Computed values

gaseous GaMe2(NH2), name: amidodimethylgallium by G0W0@ωB97X-D3(BJ)//ωB97X-D3(BJ) (remark: not checked against measurements) => ionization energy of occupied level 8, counted from the highest, degenerate levels grouped 21.9 eV, ionization energy of occupied level 9, counted from the highest, degenerate levels grouped 24.8 eV, ionization energy of occupied level 10, counted from the highest, degenerate levels grouped 25.4 eV, ionization energy of occupied level 11, counted from the highest, degenerate levels grouped 26.3 eV
the reaction Ni(CH2CHCH2)2* → Ni(CH2CHCH2)* + CH2CHCH2* on Si-terminated NiSi2(111) precovered with 2.6 N(CH3)2 per nm², 1.15 nm² cell by harmonic transition-state theory on RPBE//rev-vdW-DF2 (remark: may be too fast, as any rise to the separated fragments isn't counted; the reactant is unbound in this method, so this means little) => log10 of the rate constant of the forward reaction in s⁻¹ at 200 °C 10.4, log10 of the rate constant of the forward reaction in s⁻¹ at 300 °C 10.9, log10 of the rate constant of the forward reaction in s⁻¹ at 400 °C 11.3
Ti-O bond breaking by aqueous H₂O₂ in the Ti(OSiH₃)₂(OH)-OSiH₃ cluster model of Ti silicate without splitting the etchant's O-O bond, 1 M etchant, 3 more waters treated explicitly, bond from the metal to the incoming group forms first by ωB97M-V/C-PCM//B3LYP-D4 (remark: this method missed its lab check; includes the metal's uptake of water; the metal may hold too few waters; forms with a further bridge, which can be much lower, were left out) => ΔG_RC relative to isolated reactants (T = 25 °C) 15.2 kJ mol⁻¹, first transition-state free energy referenced to the reactants at infinite separation (titanium–oxygen bond formation, 25 °C) 28.7 kJ mol⁻¹, ΔG of the first intermediate (bond unbroken, new non-aqua ligand on the metal) vs. separated reactants at 25 °C 27.9 kJ mol⁻¹, free energy of the second transition state (3 hydrogen transfers) with respect to the isolated reactants at 25 °C 47.6 kJ mol⁻¹, ΔG of the second intermediate vs. separated reactants (bond intact, new ligand other than H2O on the metal, 25 °C) 0.5 kJ mol⁻¹, G_rel of the 3rd TS (2 H transfers, T = 25 °C, separated reactants as reference) 20.8 kJ mol⁻¹
β-Si₃N₄(101̄0) slab capped with 4.5 NH₂/nm² and 4.5 NH/nm², etch step (*N)2Si(OH)2 + H2O(g) + H2O(g) → (*N)Si(OH)3 + *NH + H2O(g) (H2O breaking the Si-N back bond, with a second H2O as the proton's relay; once the site has reacted with 1 H2O), 1.32 nm² surface cell by HSE06-D3(BJ)//r2SCAN+rVV10 with a CCSD(T) cluster correction (remark: not checked against measurements) => energy of co-adsorption of both molecules prior to reaction (exothermic negative) -1.32 eV, energy of reaction for infinitely separated reactants and products -0.20 eV, reaction energy from separated reactants to adsorbed products -0.65 eV
Ge(100)-(2×1), with one H on each dimer atom, etch step (*Ge)2(*GeH)Ge(OCH3) + HCl(g) → (*Ge)2GeCl(OCH3) + *GeH2 (HCl breaking the Ge-Ge dimer bond), 1.28 nm² cell by rev-vdW-DF2//r2SCAN+rVV10 (remark: not checked against measurements) => relative energy of the product (separated reactants = 0) -0.61 eV
breaking of the Si-N bond by OH⁻(aq) in SiN_x modeled as the cluster Si(OH)₃-NH₂, 2 additional explicit H₂O, etchant at 1 mol L⁻¹, associative reaction path by r2SCAN-D4/SMD//B3LYP-D4 (remark: this method missed its lab check) => relative Gibbs energy of intermediate 3 (adduct, 25 °C, separated reactants = 0) -12.8 kJ mol⁻¹, free energy of the Si–N bond-breaking transition state TS4 relative to the isolated reactants at 25 °C -8.9 kJ mol⁻¹, free energy of the product complex with respect to the isolated reactants at 25 °C -68.3 kJ mol⁻¹
LaAlO₃ glass, reaction La-O + H2 → La-H + H-O of one molecule with one La-O bond, mean value for 3 representative bonds by r2SCAN on r2SCAN+rVV10 geometries (remark: the same calculation in r2SCAN+rVV10 missed its lab check on reaction energies; a learned potential made the glass; the search is unsure in glasses with a metal; at some sites the attacked bond doesn't fully break; at some sites it includes a lasting rearrangement of the glass) => reaction energy relative to the gas-phase molecule and the pristine glass (negative = exothermic) 1.62 eV
amorphous In-Ga-Zn oxide (In:Ga:Zn = 2:1:2), O atom (bonded to 1 In, 1 Ga and 2 Zn at 1.91 to 2.33 Å), defect-free, quenched sample 5 by HSE06 on r2SCAN geometries (remark: such values missed their lab check; a learned potential made the glass) => C_Q(¹⁷O) 1.95 MHz